Q: What does HSE06@PBE give for tetragonal bismuth oxyiodide?
A: The calculated lowest direct band-gap energy E_dir is 2.545 eV.
Measurements on it find a smallest direct gap of 1.94 eV (298 K, optical absorption).

Task: estimate the GLLB-SC result for orthorhombic ordered Ge0.125Si0.875 (space group Cmm2, orthorhombic).
Answer: calculated lowest direct band-gap energy E_dir 0.737 eV